At the GGA-PBE level, InGa₂SbAs₂ in P3m1, #156 shows a lattice constant a of 4.284 Å, a lattice constant c of 10.49 Å, a density of 5.234 g/cm³, a mean distance to the nearest neighbour of 2.575 Å and a shortest distance between two atoms of 2.491 Å. At the GGA-PBEsol level, the (010) surface plane of ordered Sn₀.₅Ge₀.₅S in Cm, #8 (film thickness 7.8 Å) shows an ionization energy of 4.67 eV. At the PBE+D3(BJ) level, β-InSe in P6₃/mmc, #194 shows a volume of 29.2 Å³/atom. According to HSEsol, Ga₃As₂Sb in I4̄m2, #119 has a calculated smallest direct gap of 0.771 eV.